Computed values

PBEsol gives zinc atoms randomly occupying aluminum lattice sites in CuAl2 (copper dialuminide) [No. 140] (11.9 defects per 100 lattice sites, i.e. 18% of the Al sublattice) a DOS at E_F of 0.37 states/(eV atom).
r2SCAN predicts that an O atom (bonded to 2 Ga and 1 Zn; 2.78 Å from the defect) at an O vacancy (charge 0; the missing O was bonded to 2 Ga and 1 Zn; nearest metals Ga at 1.5 Å, Ga at 1.6 Å, Zn at 3.3 Å, Ga at 3.3 Å and Ga at 3.5 Å) in amorphous ternary oxide containing gallium and zinc in a mole ratio of 2 to 1 (remark: such values missed their lab check; a learned potential made the glass) has a ¹⁷O quadrupole coupling constant (C_Q) of 5.49 MHz and an EFG tensor asymmetry of 0.36.
RPBE//rev-vdW-DF2 gives *CHN(CH)CH2CH2N → *CHN(CH)CH2CHN + *H on the Co/Si-terminated CoSi2(110) facet an activation barrier relative to the adsorbed reactant of 1.56 eV.
rev-vdW-DF2 predicts that Si2H6* → SiH3SiH2* + H* on NiSi(111), Ni/Si termination, 1.9 OCH(CH3)CH2NMe2 per nm² precoverage (1.54 nm² cell, dmap: 1-dimethylamino-2-propoxide) (remark: not checked against measurements; an adsorbed state may be short-lived; the layer rearranges into a lower form than its reference; the layer has a lower arrangement that the search missed) has an energy change of the surface reaction, each species adsorbed on its own of -1.06 eV.
HSE06 predicts that the point defect O_i in InAl3As4 [No. 215] (atomically ordered alloy) has a shortest O–Al bond length, q = 0 of 1.70 angstrom and a shortest O–Al bond length, q = -2 of 1.86 angstrom.
HSE06+D3(BJ) predicts that an O vacancy near the interface of amorphous SiO2 on monolayer MoS2 (5.1 Å into the amorphous SiO2 from interface 1, at a site bonded to 2 Si) (remark: one site in one model) has an integrated spin density in charge state 0 of 0.00 μB and a shortest Si-Si distance across the vacancy in charge state 0 of 2.33 angstrom.
rev-vdW-DF2 gives molecularly adsorbed cyclohexa-1,3-diene on iridium (100) (chd: 1,3-cyclohexadiene) an adsorption-induced change in zero-point energy of 0 eV, a q_ads (Bader) of -0.13 e, a ΔΦ upon adsorption (1 adsorbate per 1.19 nm²) of -0.86 eV and a highest-frequency harmonic mode of the adsorbate of 2965 cm^-1.
transition-state theory on ωB97M-V//r2SCAN+rVV10 predicts that the ligand transfer F* + SnCl2 → Cl* + SnFCl, which hands Cl to a top Si atom (originally bonded to 3 O and 1 F) on α-cristobalite SiO2(101) with 4.9 F per nm² (1.63 nm² cell) (remark: r2SCAN+rVV10 missed its lab check on barriers; a lower path may exist) has a log10(rate/s⁻¹) per free site, from the gas at 1 Torr and 150 °C of -8.1, a log10(rate/s⁻¹) per free site, from the gas at 1 Torr and 250 °C of -6.4, a log10(rate/s⁻¹) per free site, from the gas at 1 Torr and 350 °C of -5.2, a common logarithm of the elementary-step rate constant in s⁻¹ at 150 °C, referenced to the adsorbed state of -2.6, a common logarithm of the elementary-step rate constant in s⁻¹ at 250 °C, referenced to the adsorbed state of 0.3 and a common logarithm of the elementary-step rate constant in s⁻¹ at 350 °C, referenced to the adsorbed state of 2.2.
PBEsol gives the band of the Al-N stretch of NH2 bonded to Al (mixed with the rock of NH2 bonded to Al; motion of the slab's own bonds; 5 modes per cell) at the reacting site after the step N-H* + MoO2Cl2 → N-MoO2Cl* + HCl on AlN(10-10), with one NH2 on each top Al and one H on each top N (0.9 nm² cell) (remark: the product may have lower forms) an average length of the stretching bonds of 1.835 angstrom.
r2SCAN+rVV10 gives an O atom (in C4O4W; bonded to C; one of 4 alike) of the adsorbed product of the step W(CO)5* → W(CO)4* + CO* (earlier: W(CO)6 dissociates at its bond to CO) on pristine Cu(111) (coverage = 1.14/nm2) (remark: the product may have lower forms) an O–C bond length of 1.16 angstrom and a height h above the top non-H atom of the adsorbate-free slab of 3.0 angstrom.
r2SCAN+rVV10//rev-vdW-DF2 predicts that the reaction Hf(N(CH3)2)* + H* → Hf* + HN(CH3)2* on Hf/N-terminated HfN(100) (remark: this method puts whole depositions too far uphill) has an energy change of the surface reaction, each species adsorbed on its own of 1.60 eV.
rev-vdW-DF2 predicts that an ordered monolayer of the phosphonic acid C11H25O3P (R-PO(OH)2 → RPO3H* + ½ H2, R = undecyl) on pristine Ta(110) (Γ = 5.21 molecules nm⁻², 2/cell) (remark: this kind of calculation missed its lab check) has a monolayer height, measured from the uncoated surface's highest atom to the molecules' highest atom with H omitted of 16.0 angstrom.